Simulation summary

Formula  System  Method  Remark  Minimum In–O bond length [Å]  Distance from In to its farthest bonded O neighbor [Å]  Indium–fluorine bond distance to the adsorbate [Å]
(111)-oriented bixbyite In2O3 with a bare surface  surface In atom (bonded to 5 O, and to F of the adsorbate; 0.8 Å below the adsorbate-free surface's top heavy atom; one of 2 alike) beside reacted XeF2 (split into FXe (on O) and F (on In)), surface coverage 0.56 nm⁻²  r2SCAN+rVV10  other products may be lower  2.12  2.29  2.21